gadolinium zirconium oxide Gd4Zr3O12 (space group P-1) by r²SCAN -> Gd root mean square displacement (1D RMSD) at 298 K 0.064 Å, Zr root mean square displacement (1D RMSD) at 298 K 0.063 Å, O root mean square displacement (1D RMSD) at 298 K 0.079 Å
lanthanum yttrium sulfide LaYS3 (space group P2_1/m) by r²SCAN -> ε_s 19.3
molybdenum nitride MoN (space group P6_3/mmc) by r²SCAN -> linear thermal expansion coefficient α_a at 300 K 8.8 ppm/°C, α_b (300 K) 8.8 ppm/°C, coefficient of thermal expansion (CTE) in the c direction at 300 K 4.1 ppm/°C
rubidium potassium nickel fluoride Rb2KNiF6 (space group I4/mmm) by r2SCAN+U and HSE06 -> strongest IR peak position 478 cm-1, integrated intensity of the strongest infrared absorption band 724 km/mol, total infrared intensity 1594 km/mol, max. polar LO freq. 672 cm-1
Al2 Ge1 La6 S14 (space group P3), free carriers (electrons) by HSE06 with spin–orbit coupling -> S at carrier concentration 1e+18 cm⁻³ and T = 900 K -704 uV/K, S at carrier concentration 1e+19 cm⁻³ and T = 900 K -506 uV/K, S at carrier concentration 1e+20 cm⁻³ and T = 900 K -309 uV/K, S at carrier concentration 1e+21 cm⁻³ and T = 900 K -114 uV/K
Al1 Cd1 I1 O6 (space group P-31c) by r²SCAN -> maximum phonon wavenumber 786 cm-1, phonon band centre 419 cm-1, Debye temp. (from avg. phonon frequency) 803 K, maximum phonon gap 17 cm-1, phonon zero-point energy E_ZP 77.8 meV atom⁻¹, specific heat c_v at 298 K 0.435 J g⁻¹ K⁻¹
Ag2 Ba2 O2 Se2 Zn1 (space group Cmce), hole transport by HSE06 with spin–orbit coupling -> S at carrier concentration 1e+18 cm⁻³ and T = 900 K 661 uV/K, S at carrier concentration 1e+19 cm⁻³ and T = 900 K 463 uV/K, S at carrier concentration 1e+20 cm⁻³ and T = 900 K 272 uV/K, S at carrier concentration 1e+21 cm⁻³ and T = 900 K 114 uV/K
strontium manganese platinum oxide SrMnPtO6 (space group P312) by r²SCAN -> F_vib(50 K) 67 meV atom⁻¹, F_vib(100 K) 65 meV atom⁻¹, F_vib(200 K) 56 meV atom⁻¹, F_vib(298 K) 39 meV atom⁻¹, F_vib(600 K) -48 meV atom⁻¹, F_vib(1000 K) -219 meV atom⁻¹
T′-phase La2CuO4, O 1s, reference: IrO2, in space group 136 by r²SCAN -> binding energy relative to the valence band maximum 527.69 eV, core-level binding energy shift -2.31 eV, initial-state BE shift -3.22 eV, final-state contribution to the core-level shift 0.91 eV
strontium zinc oxide Sr2ZnO3 (space group Immm) by r²SCAN (remark: has imaginary modes; without LO-TO splitting) -> highest phonon wavenumber at q = 0 (without LO–TO splitting) 531 cm-1
gallium chromium vanadium oxide Ga2CrVO6 (space group R3), T/K = 300 by r2SCAN+U -> 50% thermal conductivity accumulation frequency 84 cm-1, 90% thermal conductivity accumulation frequency 252 cm-1
InV2O6 (space group P-1) by r2SCAN+U -> average self-force constant of In 205 N/m, average self-force constant of V 488 N/m, average self-force constant of O 230 N/m
Fe1 Ni1 O6 Te1 (space group P4_2nm), T/K = 300 by r2SCAN+U -> intragranular κ_lat along the a axis (grain size 100 nm) 8.2 W/mK, intragrain lattice thermal conductivity along b for a grain size of 100 nm 8.2 W/mK, single-grain lattice thermal conductivity κ_l (c axis, 100 nm grain) 8.9 W/mK
silver scandium zirconium sulfide Ag3Sc3ZrS8 (space group R-3m) by r²SCAN -> ε_s 28.2
As3 Ba3 Nb1 O1 (space group Pnma) by r2SCAN+rVV10 (remark: without LO-TO splitting) -> highest phonon wavenumber at q = 0 (without LO–TO splitting) 658 cm-1
As3 Ru2 Sb1 (space group Pm) by r2SCAN with spin–orbit coupling (remark: The undoped crystal's own electrons and holes change the coefficient by 10 μV/K or more up to 10¹⁹ per cm³ at 600 K and up to 10²⁰ at 900 K, and the second set's often at heavier doping and lower temperature too. Those values hang on the gap, and on giving electrons and holes the same relaxation time. r2SCAN usually makes a gap too narrow. HSE06 gives these bands a gap of 0.64 eV) -> thermopower S (undoped, T = 300 K) 174 uV/K, thermopower S (undoped, T = 600 K) 75 uV/K, thermopower S (undoped, T = 900 K) 31 uV/K